Calculations on the (100) surface of Ni4GeSi3 (P21/m) (ending in 2 Si over 4 Ni and, on the other side, ending in GeSi over 4 Ni) with r2SCAN meta-GGA yield a surface energy averaged over both terminations of 2.23 J/m^2 and a half the trace of the mean surface stress tensor (tensile positive) of 2.1 N/m.
With r2SCAN with HSE06 band edges, we obtain for substitutional fluorine on the oxygen site (F_O) in Li₅TaO₅ (No. 12) (Wyckoff position 4i (0.16, 0, 0.82), at the chemical potential limit that most favours the defect) (remark: further charges may be stable) an E_form (E_F at midgap) of -0.75 eV.
Calculations on the defect chalcopyrite ZnIn₂Te₄(0 0 1) surface (terminated by half a layer of In over 2 Te, from the bulk band edges) with HSE06 hybrid DFT yield an E_vac − E_CBM of 3.5 eV.
Calculations on the Rb₂CuBr₂Cl₂(1 1 0) surface (No. 64) (terminated by Cl over Br, from the bulk band edges) with r2SCAN+rVV10 yield an E_vac − E_CBM of 5.4 eV.
With r2SCAN with HSE06 band edges, we obtain for substitutional sulfur on the oxygen site (S_O) in CaPt₃O₆ (No. 65) (Wyckoff 8p (0.21, 0.37, 0), in the growth environment where the defect forms most readily) a formation energy at the VBM for charge state 0 of 4.73 eV.
Calculations on the BaAu₂GeS₄(0 0 1) surface (No. 20) (terminated by half a layer of Ba over S) with r2SCAN meta-GGA yield a displacement of surface barium atoms away from the middle of the slab of -0.67 angstrom.
Calculations on a neutral scandium monovacancy (V_Sc) in Y₃ScRh₈ (No. 160) (at the Sc-rich extreme) with r2SCAN meta-GGA yield an unrelaxed defect formation energy of 3.57 eV and a net magnetic moment change Δμ of 0.0 Bohr magnetons.
With r2SCAN meta-GGA, we obtain for a dilute Sn solute in YNiGa2 (Cmcm) (remark: it replaces Ga) a ΔH_soln (at solute saturation) of 0.13 eV and a solute relaxation volume of 6.8 Å³ per solute atom.
With r2SCAN with HSE06 band edges, we obtain for a barium self-interstitial (Baᵢ) in BaMo₄O₈(PO₄)₂ (No. 121) (remark: further charges may be stable) a number of unpaired spins in charge state +2 of 0.00 and a number of unpaired spins in charge state +1 of 1.
Calculations on HfNb₂Te₂ (No. 139) with r2SCAN+rVV10 yield a computed fundamental gap including spin–orbit effects of 0.00 eV.
With r2SCAN+rVV10, we obtain for Sr₂RhSi (No. 160) a ΔH_f of -0.6 eV/atom.
With r2SCAN with HSE06 band edges, we obtain for substitutional potassium on the barium site (K_Ba) in NaBa₃TaO₆ (No. 167) a number of unpaired spins in charge state +1 of 0.00, a number of unpaired spins in charge state 0 of 1 and a number of unpaired spins in charge state -1 of 0.00.
Calculations on substitutional chlorine on the sulfur site (Cl_S) in orthorhombic FeS₂ with r2SCAN with HSE06 band edges yield a donor level (+/0) above E_v of 1.14 eV, a donor ionization energy (+/0) of 1.10 eV, an acceptor ionization energy (0/−) of 1.73 eV and an acceptor level (0/−) below E_c of 0.50 eV.
With r2SCAN with HSE06 band edges, we obtain for As vacancy in SrAs2O6 (P-31m) (in the growth that favours it most) a formation energy at the VBM for charge state -4 of 22.92 eV and a formation energy at the VBM for charge state -5 of 28.35 eV.
Calculations on a phosphorus monovacancy (V_P) in Au₃SnP₇ (No. 11) (site 2e, (x, y, z) = (0.26, 0.25, 0.71), μ limit with the lowest defect E_form) with r2SCAN with HSE06 band edges (remark: further charges may be stable) yield a formation energy at the VBM for charge state 0 of 2.36 eV, a formation energy at the VBM for charge state -1 of 2.49 eV, a formation energy at the VBM for charge state -2 of 2.64 eV and a formation energy at the VBM for charge state -3 of 2.98 eV.
Calculations on a boron–oxygen defect pair (B_Si–O_C) in 4H-SiC with HSE06 hybrid DFT (remark: B_Si–O_C(-1) may not be converged; at or just beyond a band edge in HSE06) yield an acceptor ionization energy (0/−) of 3.23 eV and an acceptor level (0/−) below E_c of -0.09 eV.
With r2SCAN+rVV10 with HSE06 band edges, we obtain for a silver monovacancy (V_Ag) in Ag₂SnSe₂S (No. 36) (at the chemical potential limit most favorable to the defect) a formation energy at the VBM for charge state 0 of 0.69 eV and a formation energy at the VBM for charge state -1 of 0.88 eV.
Calculations on PtP₂O₇ (No. 14) with r2SCAN meta-GGA yield a cohesive energy including spin-orbit coupling of 4.96 eV/atom.
Calculations on the K₆Ti₂O₇(1 0 2̄) surface (No. 14) (terminated by KO over K) with r2SCAN meta-GGA yield a displacement of surface oxygen atoms away from the middle of the slab of -0.03 angstrom and a displacement of surface potassium atoms away from the middle of the slab of 0.02 angstrom.
Calculations on the Ba₄Zr₃TiO₁₂(0 0 1) surface (No. 123) (terminated by ZrO₂ over BaO, ZrO₂, BaO and ZrO₂, from the bulk band edges) with HSE06 hybrid DFT yield an ionization energy of 6.2 eV.
Calculations on a random alloy of ScMn0.222Ag0.778Ge (P-62m) with r2SCAN meta-GGA yield a ΔH_f of -0.6 eV/atom.
Calculations on the InTe₂Se(1 0 0) surface (No. 11) (terminated by TeSe over Te) with r2SCAN+rVV10 yield a work function φ of 5.2 eV.
With r2SCAN with HSE06 band edges, we obtain for interstitial Li in α-GaPO4 (P3121) (remark: further charges may be stable) a zero-phonon transition energy for hole capture by the q = 0 defect of 5.04 eV, a Franck–Condon shift for hole capture at charge 0 of 2.49 eV, a mean phonon energy ħω for hole capture at q = 0 of 53 meV, a lower bound on the electron–phonon coupling strength (Huang–Rhys S) for hole capture at defect charge 0 of 47.2, a classical barrier ΔE_b for non-radiative hole capture in the 0 charge state of 0.65 eV and a peak photon energy emitted if hole capture by the 0 charge state is radiative of 2.55 eV.
With r2SCAN meta-GGA, we obtain for the (1 1 2) surface plane of paramelaconite (Cu₄O₃) (terminated by half a layer of Cu₂O₂ over Cu₂O) a depth of empty surface states below the conduction band minimum of 0.29 eV and a directionally averaged tensile surface stress of 0.7 N/m.